Simulation summary

Formula; Method; Remark; Result
a-In0.7Hf0.3O1.65–4H-SiC interface; dielectric-dependent PBE0; a learned potential made the glass; calculated forbidden gap width of the dielectric 3.603 eV
cubic TaIr3(110)/cubic RuSi(110); r2SCAN+rVV10; this method failed a lab check: work of separation; interfacial work of separation 5.16 J m-2